{"compound": "(101)-oriented alpha-cristobalite SiO₂ with a silanol number of 4.9 OH/nm2 (all single silanols)", "system": "reaction O-B(OiPr)2* + H2O → O-B(OH)(OiPr)* + iPrOH (co-reactant's ligand exchange; following O-H* + B(OiPr)3 → O-B(OiPr)2* + iPrOH; the grafted B is bonded to one O of the surface), calculated in a cell of 1.63 square nanometers", "method": "transition-state theory on HSE06-D3(BJ)//r2SCAN+rVV10 with a CCSD(T) cluster correction", "remark": "r2SCAN+rVV10 missed its lab check on barriers; the products lie above the transition state", "log10(k_f/s⁻¹) at 300 °C starting from the adsorbed pre-reaction complex": 4.9, "log10(k_f/s⁻¹) at 400 °C starting from the adsorbed pre-reaction complex": 5.8}